{"compound": "GaIn2P3", "space_group": "Imm2, no. 44", "system": "+1.5% uniaxial strain along [100]", "method": "LDA", "average electron effective mass [m₀]": 0.07}